Calculated properties

Task: estimate the transition-state theory on optB88-vdW//r2SCAN+rVV10 result for tetrakis(dimethylamido)hafnium adsorbed on a full inhibitor layer of (dimethylamino)trimethylsilane (bound by SiMe3(NMe2) + H* → SiC3H9* + C2H7N; 3.1 per nm²) on hydroxylated m-HfO₂(1̄11) (2.3 terminal OH/nm², 2.3 bridging OH/nm²) (supercell area 1.31 nm², p_gas = 10 Pa) (remark: not checked against measurements; with estimated vibrations).
Answer: log10 of the equilibrium fractional coverage of the molecular (non-dissociated) precursor state at 250 °C, ignoring its reactions -7.4

Q: What does transition-state theory on optB88-vdW//r2SCAN+rVV10 give for W(CO)6 adsorbed on a full inhibitor layer of butanethiol (bound by BuSH → C4H9S* + ½ H2; 6.1 per nm²), less one molecule per cell, on clean (110) facet of W (supercell area 1.48 nm², p_gas = 10 Pa) (remark: not checked against measurements; the reference layer relaxed to a lower form; with estimated vibrations)?
A: The log10 of the equilibrium fractional coverage of the molecular (non-dissociated) precursor state at 250 °C, ignoring its reactions is -6.5.

Task: estimate the transition-state theory on rev-vdW-DF2//r2SCAN+rVV10 result for (cyclopentadienyl)tris(dimethylamido)hafnium adsorbed on a full inhibitor layer of thiophene (bound by thiophene → C4H3S* + ½ H2; 4.7 per nm²) on bare Cu(111) (1.48 nm² cell, gas at 10 Pa) (remark: not checked against measurements; with estimated vibrations).
Answer: log10 of the equilibrium fractional coverage of the molecular (non-dissociated) precursor state at 250 °C, ignoring its reactions -10.8

Task: estimate the transition-state theory on ωB97M-V//r2SCAN+rVV10 result for SiH2I2 adsorbed on a full inhibitor layer of (dimethylamino)trimethylsilane (bound by SiMe3(NMe2) + H* → SiC3H9* + C2H7N; 2.8 per nm²), less one molecule per cell, on a-SiO₂ with a surface OH coverage of 4.1 per nm² (supercell area 1.45 nm², p_gas = 10 Pa) (remark: not checked against measurements; one patch of a glass that a learned potential made; the slab has a lower form; with estimated vibrations).
Answer: log10 of the equilibrium fractional coverage of the molecular (non-dissociated) precursor state at 400 °C, ignoring its reactions -9.4